compound & symmetry & system & functional & remark & result \\
\hline
diffusion of the pair of substitutional S and a vacancy on Si sites along the (011) twin boundary in C54 TiSi2 & - & taking a as the shortest and c as the longest cell axis & GGA-PBEsol & not checked against measurements & migration energy barrier in the [100] direction 1.54 eV; migration energy barrier in the [011̄] direction 1.54 eV; excess migration barrier over bulk for the easiest direction 0.55 eV; migration barrier in the easiest direction minus the bulk's, plus the segregation energy -0.04 eV \\
cubic Au & Fm3̄m & vacancy-mediated migration of Ti, Au-site substitutional–vacancy pair, vacancy also on the Au site & RPBE on r2SCAN geometries & not checked against measurements; sensitive to the numerical settings; a moment differs between the k-meshes & activation energy for migration in three dimensions 1.09 eV \\
ZrC & Fm-3m & In migration by the interstitial mechanism & optB86b-vdW on r2SCAN geometries & not checked against measurements & activation energy for migration in three dimensions 3.38 eV; dissolution energy of In at the rate-limiting saddle point (reference: bulk indium) 11.71 eV; energy of the true interstitial relative to the lowest-energy configuration, in which it occupies a host site 2.01 eV; Em for the direct interstitial mechanism, solute never residing on a host site 1.37 eV \\